First-principles data

According to harmonic transition-state theory on RPBE//rev-vdW-DF2, the reaction Al(CH3)(Cp)* → Al(Cp)* + CH3* on Al-terminated NiAl(100) (remark: an adsorbate's ring lies on the surface, and has nearly left its metal; the saddle is mainly another motion than the bond's breaking) has a log10(k<sub>1</sub>/s⁻¹), forward step, T = 200 °C of 3.1, a log10(k<sub>1</sub>/s⁻¹), forward step, T = 300 °C of 4.6, a log10(k<sub>1</sub>/s⁻¹), forward step, T = 400 °C of 5.7 and a log₁₀(k_−1/s⁻¹), reverse step, per site with θ = 1 for each reacting adsorbate, T = 300 °C of 2.8.

According to harmonic transition-state theory on r²SCAN+rVV10//rev-vdW-DF2, Ir(hfac)(CO)* → Ir(CO)* + hfac* on the Ir(100) surface (hfac: hexafluoroacetylacetonate) (remark: the same calculation in rev-vdW-DF2 missed its lab check on barriers; a bond is so stretched that an adsorbate may be little more than its pieces; the barrier may be too low, as DFT didn't follow the whole path) has a log10(k<sub>1</sub>/s⁻¹), forward step, T = 200 °C of 5.1, a log10(k<sub>1</sub>/s⁻¹), forward step, T = 300 °C of 6.4 and a log10(k<sub>1</sub>/s⁻¹), forward step, T = 400 °C of 7.3.

According to harmonic transition-state theory on optB88-vdW//rev-vdW-DF2, the reaction SiHF<sub>2</sub>* → SiF<sub>2</sub>* + H* on Si-terminated ZrSi<sub>2</sub>(021) (axes c < a < b) (remark: the same calculation in rev-vdW-DF2 missed its lab check on barriers) has a log10(k<sub>1</sub>/s⁻¹), forward step, T = 200 °C of 6.4, a log10(k<sub>1</sub>/s⁻¹), forward step, T = 300 °C of 7.5, a log10(k<sub>1</sub>/s⁻¹), forward step, T = 400 °C of 8.3 and a log₁₀(k_−1/s⁻¹), reverse step, per site with θ = 1 for each reacting adsorbate, T = 300 °C of 4.4.

At the harmonic transition-state theory on RPBE//rev-vdW-DF2 level, the reaction MoO2Br2* → MoO2Br* + Br* on Si-terminated Mo3Si(110) precovered with 14.8 H per nm² (1.35 nm² cell) (remark: the layer rearranges into a higher form than its reference, and a lower one may exist; the barrier may be too high, as the path starts above the reactants' lowest state; may be too fast, as any rise to the separated fragments isn't counted) shows a log10(k<sub>1</sub>/s⁻¹), forward step, T = 200 °C of 1.0, a log10(k<sub>1</sub>/s⁻¹), forward step, T = 300 °C of 3.1 and a log10(k<sub>1</sub>/s⁻¹), forward step, T = 400 °C of 4.6.

At the harmonic transition-state theory on rev-vdW-DF2 level, the reaction HfBr4* + SiCl3* → HfBr3* + SiBrCl3* on Si-terminated HfSi(210) (axes b < c < a) (remark: this method missed its lab check on barriers; only an estimate, as no saddle converged) shows a log10(k<sub>f</sub>/s⁻¹) at 200 °C, per site at unit coverages of -9.9, a log10(k<sub>f</sub>/s⁻¹) at 300 °C, per site at unit coverages of -5.7, a log10(k<sub>f</sub>/s⁻¹) at 400 °C, per site at unit coverages of -2.7 and a log₁₀(k_−1/s⁻¹), reverse step, per site with θ = 1 for each reacting adsorbate, T = 300 °C of 13.1.

At the harmonic transition-state theory on RPBE//rev-vdW-DF2 level, the reaction SiH3N(CH3)2* → SiH2N(CH3)2* + H* on Ni-terminated δ-Ni2Si(100) (axes b < a < c) precovered with 3.8 N(CH3)2 per nm² (1.05 nm² cell) (remark: the surface itself rearranges; the layer rearranges into a higher form than its reference, and a lower one may exist; may be too fast, as any rise to the separated fragments isn't counted; the reactant is unbound in this method, so this means little) shows a log10(k<sub>1</sub>/s⁻¹), forward step, T = 200 °C of 12.9, a log10(k<sub>1</sub>/s⁻¹), forward step, T = 300 °C of 13.0 and a log10(k<sub>1</sub>/s⁻¹), forward step, T = 400 °C of 13.0.

According to harmonic transition-state theory on RPBE//rev-vdW-DF2, the reaction MoHCp(CO)* → MoH(Cp)* + CO* on Mo(110) (remark: only an estimate, as no saddle converged) has a log10(k<sub>1</sub>/s⁻¹), forward step, T = 200 °C of 3.6, a log10(k<sub>1</sub>/s⁻¹), forward step, T = 300 °C of 5.4 and a log10(k<sub>1</sub>/s⁻¹), forward step, T = 400 °C of 6.6.

According to harmonic transition-state theory on r²SCAN+rVV10//rev-vdW-DF2, the reaction ZrCpCl3* → Zr(cyclo[CCHCHCHCH])Cl3* + H* on Al-terminated D023-ZrAl3(110) (remark: the same calculation in rev-vdW-DF2 missed its lab check on barriers; further bonds break past the saddle) has a log10(k<sub>1</sub>/s⁻¹), forward step, T = 200 °C of 4.4, a log10(k<sub>1</sub>/s⁻¹), forward step, T = 300 °C of 5.8, a log10(k<sub>1</sub>/s⁻¹), forward step, T = 400 °C of 6.8, a log₁₀(k_−1/s⁻¹), reverse step, per site with θ = 1 for each reacting adsorbate, T = 300 °C of 2.7 and a log₁₀ of the surface reaction probability per collision from the gas phase at 300 °C of 0.0.

According to harmonic transition-state theory on r²SCAN+rVV10//rev-vdW-DF2, HI* → H* + I* on C<sub>2</sub>H<sub>5</sub>-precovered Ru(0001) (5.9 C<sub>2</sub>H<sub>5</sub>/nm²) (periodic surface cell of 1.02 square nanometres) (remark: the same calculation in rev-vdW-DF2 missed its lab check on clean surfaces' barriers; the barrier may be too low, as DFT didn't follow the whole path) has a log10(k<sub>1</sub>/s⁻¹), forward step, T = 200 °C of 12.0, a log10(k<sub>1</sub>/s⁻¹), forward step, T = 300 °C of 12.0, a log10(k<sub>1</sub>/s⁻¹), forward step, T = 400 °C of 12.0, a log₁₀(k_−1/s⁻¹), reverse step, per site with θ = 1 for each reacting adsorbate, T = 300 °C of -7.1 and a log10 of the reactive sticking coefficient at 300 °C, neglecting site blocking by the layer of -0.6.

According to harmonic transition-state theory on r²SCAN+rVV10//rev-vdW-DF2, the reaction HCHO* → CH2* + O* on Rh(111) precovered with 2.5 Me-amd per nm² (1.57 nm² cell, Me-amd: N,N'-dimethylacetamidinate) (remark: the same calculation in rev-vdW-DF2 missed its lab check on clean surfaces' barriers; the slab's lower magnetic state isn't used) has a log10(k<sub>1</sub>/s⁻¹), forward step, T = 200 °C of 0.9, a log10(k<sub>1</sub>/s⁻¹), forward step, T = 300 °C of 3.1, a log10(k<sub>1</sub>/s⁻¹), forward step, T = 400 °C of 4.6 and a log₁₀(k_−1/s⁻¹), reverse step, per site with θ = 1 for each reacting adsorbate, T = 300 °C of -0.5.

At the harmonic transition-state theory on optB88-vdW//rev-vdW-DF2 level, WOF<sub>4</sub>* → WF<sub>4</sub>* + O* on tetragonal WSi<sub>2</sub>(112), Si-terminated, 4.8 CH<sub>3</sub> nm⁻² precoverage (periodic surface cell of 1.24 square nanometres) (remark: the same calculation in rev-vdW-DF2 missed its lab check on clean surfaces' barriers; the surface itself rearranges; the layer rearranges into a higher form than its reference, and a lower one may exist; a lower path may have been missed; DFT didn't follow the whole path; may be too fast, as any rise to the separated fragments isn't counted) shows a log10(k<sub>1</sub>/s⁻¹), forward step, T = 200 °C of -2.8, a log10(k<sub>1</sub>/s⁻¹), forward step, T = 300 °C of -0.3, a log10(k<sub>1</sub>/s⁻¹), forward step, T = 400 °C of 1.4 and a log10 of the reactive sticking coefficient at 300 °C, neglecting site blocking by the layer of -12.1.

At the harmonic transition-state theory on RPBE//rev-vdW-DF2 level, the reaction AlH2F* → AlH2* + F* on Al-terminated Ni2Al3(10-11) shows a log10(k<sub>1</sub>/s⁻¹), forward step, T = 200 °C of 9.1, a log10(k<sub>1</sub>/s⁻¹), forward step, T = 300 °C of 9.8, a log10(k<sub>1</sub>/s⁻¹), forward step, T = 400 °C of 10.2, a log₁₀(k_−1/s⁻¹), reverse step, per site with θ = 1 for each reacting adsorbate, T = 300 °C of 10.5 and a log₁₀ of the surface reaction probability per collision from the gas phase at 300 °C of 0.0.

At the harmonic transition-state theory on rev-vdW-DF2 level, the reaction AlCl3* → AlCl2* + Cl* on Al-terminated θ-CuAl2(001) precovered with 3.8 (Cp) per nm² (periodic surface cell of 1.83 square nanometres) (remark: this method missed its lab check on clean surfaces' barriers; the surface itself rearranges; the layer rearranges into a higher form than its reference, and a lower one may exist; the search may have missed a lower arrangement of the layer; only an estimate, as no saddle converged; may be too fast, as any rise to the separated fragments isn't counted) shows a log10(k<sub>1</sub>/s⁻¹), forward step, T = 200 °C of -3.3, a log10(k<sub>1</sub>/s⁻¹), forward step, T = 300 °C of -0.7 and a log10(k<sub>1</sub>/s⁻¹), forward step, T = 400 °C of 1.1.

At the harmonic transition-state theory on r²SCAN+rVV10//rev-vdW-DF2 level, the decomposition of Si<sub>3</sub>H<sub>8</sub>* to SiH<sub>3</sub>SiH<sub>2</sub>* + SiH<sub>3</sub>* on amidinate-covered Co/Si-terminated CoSi(100) at 1.3 iPr-amd/nm² (1.56 nm² cell, iPr-amd: N,N'-diisopropylacetamidinate) (remark: the same calculation in rev-vdW-DF2 missed its lab check on clean surfaces' barriers; an adsorbate has partly split; an adsorbed state may be short-lived; it may split as it lands; the slab's lower magnetic state isn't used) shows a log10(k<sub>1</sub>/s⁻¹), forward step, T = 200 °C of 7.8, a log10(k<sub>1</sub>/s⁻¹), forward step, T = 300 °C of 8.7 and a log10(k<sub>1</sub>/s⁻¹), forward step, T = 400 °C of 9.3.

According to harmonic transition-state theory on optB88-vdW//rev-vdW-DF2, the reaction Co(CO)(NO)* → Co(NO)* + CO* on Al/Co-terminated CoAl(110) precovered with 11.0 O per nm² (periodic surface cell of 0.91 square nanometres) (remark: the same calculation in rev-vdW-DF2 missed its lab check on clean surfaces' barriers; the surface itself rearranges; the program warned about an electronic state) has a log10(k<sub>1</sub>/s⁻¹), forward step, T = 200 °C of 8.1, a log10(k<sub>1</sub>/s⁻¹), forward step, T = 300 °C of 9.0 and a log10(k<sub>1</sub>/s⁻¹), forward step, T = 400 °C of 9.7.

According to harmonic transition-state theory on r²SCAN+rVV10//rev-vdW-DF2, the reaction Pt(MeCp)(CH3)2* → Pt(CH3)2* + (MeCp)* on Si-terminated PtSi(011) (axes b < a < c) (remark: the same calculation in rev-vdW-DF2 missed its lab check on barriers) has a log10(k<sub>1</sub>/s⁻¹), forward step, T = 200 °C of 9.6, a log10(k<sub>1</sub>/s⁻¹), forward step, T = 300 °C of 10.2 and a log10(k<sub>1</sub>/s⁻¹), forward step, T = 400 °C of 10.6.

At the harmonic transition-state theory on optB88-vdW//rev-vdW-DF2 level, the reaction CH3CHCHC(CH3)O* → CH3CCHC(CH3)O* + H* on Al/Ru-terminated RuAl(110) (remark: the same calculation in rev-vdW-DF2 missed its lab check on barriers) shows a log10(k<sub>1</sub>/s⁻¹), forward step, T = 200 °C of 7.8, a log10(k<sub>1</sub>/s⁻¹), forward step, T = 300 °C of 8.8, a log10(k<sub>1</sub>/s⁻¹), forward step, T = 400 °C of 9.5, a log₁₀(k_−1/s⁻¹), reverse step, per site with θ = 1 for each reacting adsorbate, T = 300 °C of 8.0 and a log₁₀ of the surface reaction probability per collision from the gas phase at 300 °C of 0.0.

According to harmonic transition-state theory on rev-vdW-DF2, the reaction Hf(N(CH3)2)Cp(NH)* → HfCp(NH)* + N(CH3)2* on Hf/N-terminated HfN(100) (remark: this method missed its lab check on barriers) has a log10(k<sub>1</sub>/s⁻¹), forward step, T = 200 °C of -1.0, a log10(k<sub>1</sub>/s⁻¹), forward step, T = 300 °C of 1.5, a log10(k<sub>1</sub>/s⁻¹), forward step, T = 400 °C of 3.3 and a log₁₀(k_−1/s⁻¹), reverse step, per site with θ = 1 for each reacting adsorbate, T = 300 °C of 6.0.

According to harmonic transition-state theory on RPBE//rev-vdW-DF2, SiHI(ads) → SiH(ads) + I(ads) on Si-terminated Mo<sub>5</sub>Si<sub>3</sub>(110) has a log10(k<sub>1</sub>/s⁻¹), forward step, T = 200 °C of 8.5, a log10(k<sub>1</sub>/s⁻¹), forward step, T = 300 °C of 9.1, a log10(k<sub>1</sub>/s⁻¹), forward step, T = 400 °C of 9.6 and a log₁₀(k_−1/s⁻¹), reverse step, per site with θ = 1 for each reacting adsorbate, T = 300 °C of 5.1.

At the harmonic transition-state theory on r²SCAN+rVV10//rev-vdW-DF2 level, the reaction CH4* → CH3* + H* on Ru/Si-terminated CsCl-type RuSi(110) precovered with 8.2 CH3 per nm² (periodic surface cell of 0.97 square nanometres) (remark: the same calculation in rev-vdW-DF2 missed its lab check on clean surfaces' barriers; the surface itself rearranges; the barrier may be too high, as the path starts above the reactants' lowest state; the layer rearranges into a higher form than its reference, and a lower one may exist) shows a log10(k<sub>1</sub>/s⁻¹), forward step, T = 200 °C of -9.5, a log10(k<sub>1</sub>/s⁻¹), forward step, T = 300 °C of -6.1 and a log10(k<sub>1</sub>/s⁻¹), forward step, T = 400 °C of -3.8.

At the harmonic transition-state theory on RPBE//rev-vdW-DF2 level, SiHCl<sub>3</sub>* → SiHCl<sub>2</sub>* + Cl* on NiSi<sub>2</sub>(111), Si-terminated, 7.8 CO nm⁻² precoverage (periodic surface cell of 1.15 square nanometres) (remark: the surface itself rearranges; the layer rearranges into a lower form than its reference; the layer has a lower arrangement that the search missed; counts from the reactant's rearranged layer; the top may be too high, as its layer is in a higher form than the reactant's; the layer is metastable; the barrier may be too low, as DFT didn't follow the whole path; the reactant is unbound in this method, so this means little) shows a log10(k<sub>1</sub>/s⁻¹), forward step, T = 200 °C of 2.7, a log10(k<sub>1</sub>/s⁻¹), forward step, T = 300 °C of 4.5 and a log10(k<sub>1</sub>/s⁻¹), forward step, T = 400 °C of 5.8.

At the harmonic transition-state theory on optB88-vdW//rev-vdW-DF2 level, the reaction Ni(cyclo[C(CHCH3)CHCHCHCH])* → Ni* + cyclo[C(CHCH3)CHCHCHCH]* on Ni/Si-terminated NiSi(010) (axes b < a < c) (remark: the same calculation in rev-vdW-DF2 missed its lab check on barriers; a bond is so stretched that an adsorbate may be little more than its pieces; the barrier may be far too high, as the path may not begin at the reactant's lowest pose; the path may not begin at the reactant's pose) shows a log10(k<sub>1</sub>/s⁻¹), forward step, T = 200 °C of 3.3, a log10(k<sub>1</sub>/s⁻¹), forward step, T = 300 °C of 4.9 and a log10(k<sub>1</sub>/s⁻¹), forward step, T = 400 °C of 6.1.

At the harmonic transition-state theory on rev-vdW-DF2 level, the reaction SiH3N(C(CH3)(NCH(CH3)2))(CH(CH3)2)* → iPr-amd* + SiH3* on Co/Si-terminated CoSi2(110) (iPr-amd: N,N'-diisopropylacetamidinate) (remark: this method missed its lab check on barriers; a lower, chelated state may have been missed; the path may rise further; it probably has a faster way to split; only an estimate, as no saddle converged) shows a log10(k<sub>1</sub>/s⁻¹), forward step, T = 200 °C of 12.4, a log10(k<sub>1</sub>/s⁻¹), forward step, T = 300 °C of 12.4 and a log10(k<sub>1</sub>/s⁻¹), forward step, T = 400 °C of 12.4.

According to harmonic transition-state theory on rev-vdW-DF2, SiH<sub>3</sub>CH<sub>3</sub>* → CH<sub>3</sub>* + SiH<sub>3</sub>* on C54-TiSi<sub>2</sub>(111) (Si-terminated) with 1.7 C<sub>6</sub>H<sub>6</sub>/nm² preadsorbed (periodic surface cell of 1.82 square nanometres) (remark: this method missed its lab check on clean surfaces' barriers; an adsorbed state may be short-lived) has a log10(k<sub>1</sub>/s⁻¹), forward step, T = 200 °C of 3.4, a log10(k<sub>1</sub>/s⁻¹), forward step, T = 300 °C of 4.9 and a log10(k<sub>1</sub>/s⁻¹), forward step, T = 400 °C of 6.0.